rhombohedral strontium nitride iodide in #166 was studied in r²SCAN, where its ρ_calc equals 4.85 g/cm³ and its cohesive energy E_c equals 3.71 eV/atom.

Within r2SCAN+rVV10, Ba3Sr2Cl9 in P21/m (no spin) is found to have a ρ_calc of 3.72 g/cm³, a cohesive energy E_c of 4.44 eV/atom and a total density of states (TDOS) at E_F of 0.13 per eV per atom.

tetragonal FeClF2 in #141 was studied in r2SCAN+U, where its ρ_calc equals 2.71 g/cm³.

SrTa2O6 in P4/mmm was studied in GGA-PBE, where its ρ_calc equals 7.19 g/cm³, its decomposition energy (negative if stable) equals 23 meV/atom and its cohesive energy E_c equals 7.07 eV/atom.

As measured, Na2SO4 (Fddd) has a density of 2.698 g/cm³ (given as specific gravity) and a cohesive energy of 2877.2 kJ/mol (298 K). tetragonal disodium sulfate in #82 was studied in GGA-PBE, where its ρ_calc equals 2.05 g/cm³ and its cohesive energy E_c equals 4.27 eV/atom.

CoNiBe6 in P4/mmm was studied in r²SCAN, where its ρ_calc equals 4.28 g/cm³, its decomposition energy (negative if stable) equals 61 meV/atom, its cohesive energy E_c equals 4.22 eV/atom and its total density of states (TDOS) at E_F equals 0.29 per eV per atom.

tetragonal AlReGe in #129 was studied in r²SCAN, where its ρ_calc equals 11.04 g/cm³, its decomposition energy (negative if stable) equals 32 meV/atom and its cohesive energy E_c equals 5.23 eV/atom.

monoclinic Ca(OH)2·2H2O in #8 was studied in r2SCAN+rVV10, where its ρ_calc equals 2.08 g/cm³, its decomposition energy (negative if stable) equals 39 meV/atom and its cohesive energy E_c equals 3.99 eV/atom.

Co3AgN in Pm-3m was studied in r²SCAN, where its ρ_calc equals 8.91 g/cm³, its decomposition energy (negative if stable) equals 107 meV/atom, its cohesive energy E_c equals 4.26 eV/atom and its total density of states (TDOS) at E_F equals 0.32 per eV per atom.

Within r²SCAN, cubic cesium bromodichloride in #205 is found to have a ρ_calc of 3.02 g/cm³, a decomposition energy (negative if stable) of 11 meV/atom and a cohesive energy E_c of 2.41 eV/atom.

hexagonal AlLi5Si2 in #187 was studied in GGA-PBE, where its ρ_calc equals 1.48 g/cm³, its decomposition energy (negative if stable) equals 96 meV/atom, its cohesive energy E_c equals 2.75 eV/atom and its total density of states (TDOS) at E_F equals 0.31 per eV per atom.

Within r²SCAN, tetragonal TaBaN2 in #129 is found to have a ρ_calc of 8.34 g/cm³, a decomposition energy (negative if stable) of 152 meV/atom and a total density of states (TDOS) at E_F of 0.46 per eV per atom.